Calculated properties

Task: estimate the rev-vdW-DF2 result for TiTaSe4 in P2/m.
Answer: density ρ 6.940 g/cm^3, ⟨dNN⟩ 2.571 Å, a-axis lattice constant 6.059 Å, b-axis lattice constant 3.494 Å, lattice parameter c 6.156 Å and lattice parameter β (conventional cell) 90.03 degrees